DFT results

TaNS (P213)
functional: r2SCAN+rVV10
volumetric mass density: 8.87 g/cm³
energy relative to the most stable decomposition products: 72 meV per atom
cohesive energy (E_coh): 6.60 eV per atom

MgHfBr6 (P-31c)
functional: r2SCAN+rVV10
formation energy from the elements: -1.64 eV per atom

LaGaN (Cmcm)
functional: r2SCAN+rVV10
formation energy from the elements: -1.15 eV per atom

BaSc2OTe2 (P4/mmm)
functional: DFT (r2SCAN)
specific surface energy of the easiest face in its most favourable termination: 0.47 J m⁻²
work function of the most stable termination of the lowest-energy surface: 2.39 eV

thallium(I) orthovanadate (P63)
functional: DFT (r2SCAN)
electronic dielectric permittivity εel (r2SCAN meta-GGA): 5.15

MgV3O4 (I4/mmm)
functional: r2SCAN+U
max. atomic moment: 2.19 μ_B
magnetization: 0.00 T
FM stabilisation energy against the most favourable competing order: -273 meV per magnetic atom

RbCu2PaS4 (C2/m)
functional: DFT (r2SCAN)
formation energy from the elements: -1.32 eV per atom

AlIrI2Br4 (P-1)
functional: r2SCAN+rVV10
volumetric mass density: 4.99 g/cm³
energy relative to the most stable decomposition products: 27 meV per atom
cohesive energy (E_coh): 3.25 eV per atom

YHf2ZrN4 (P21/m)
functional: DFT (r2SCAN)
B0: 240 GPa

Gd17BiO27 (P3)
functional: hybrid DFT (HSE06)
calculated direct gap Eg^dir: 4.34 eV

AlSeBr7 (Pc)
functional: r2SCAN+rVV10
formation energy from the elements: -0.66 eV per atom

copper vanadium telluride (P-43m)
functional: r2SCANh
calculated direct gap Eg^dir: 1.44 eV
calculated Eg^SOC: 1.15 eV
volumetric mass density: 6.03 g/cm³
energy relative to the most stable decomposition products: 9 meV per atom

K13Ag2P5 (P63/mmc)
functional: r2SCAN+rVV10
mean atomic volume: 32.5 A^3/atom

LiLa6Al3Se14 (P3)
functional: DFT (r2SCAN)
B0: 50 GPa

Cu3Au-type VIr3
functional: DFT (r2SCAN)
magnetic moment per atom: 0.00 Bohr magnetons per atom

Bi2Ge3O9 (P63/m)
functional: DFT (r2SCAN)
magnetic moment per atom: 0.00 Bohr magnetons per atom

AgBS2 (I-42d)
functional: DFT (r2SCAN)
mean atomic volume: 16.1 A^3/atom

ScMoAl (Pnma)
functional: DFT (r2SCAN)
B0: 109 GPa

Pt4Si(118) surface (I41/amd)
functional: DFT (r2SCAN)
workfunction: 5.39 eV

CsPt2Sn(0001) surface (P63/mmc)
functional: DFT (r2SCAN)
E_surf: 0.23 J m⁻²

K3Ga7Ge3 (P4/nmm)
functional: r2SCAN+rVV10
weighted surface energy of the Wulff shape: 0.40 J m⁻²
proportion of the equilibrium particle surface occupied by the dominant facet type: 59 %
particle flatness (Wulff model): 2.93
elongation ratio of the Wulff shape: 1
Wulff shape sphericity Ψ: 0.74
5 nm particle formation energy: -0.116 eV per atom

LuAlTe3 (Pnma), neutral Te vacancy
functional: HSE06+D3
vacancy-induced change in total magnetic moment: 0.00 μ_B

Ti6Ru6OsAl(201) surface (C2/m)
functional: DFT (r2SCAN)
workfunction: 3.98 eV

In4AsP3(102) surface (I-42m)
functional: DFT (r2SCAN)
E_surf: 0.68 J m⁻²